First-principles data

CsCl-type RhIn (space group Pm-3m) (-1.6% biaxial strain in the (110) plane) was studied in r2SCAN, where its lowest zone-centre optic mode frequency (negative when imaginary) equals 166.9 1/cm.